| Formula | Case | Functional | Remark | Shortest bond length W-W [Å] | Longest bond length W-W [Å] | Bond length W-P (to the adsorbate) [Å] |
|---|---|---|---|---|---|---|
| bare W(110) slab | surface W atom (bonded to 10 W, and to P of the adsorbate; level with the adsorbate-free surface's top heavy atom; one of 3 alike) beside reacted PCl3 (split into P (on W) and 3 × Cl (on W)), coverage 0.88 per nm² | r²SCAN+rVV10 | other products may be lower | 2.66 | 3.32 | 2.39 |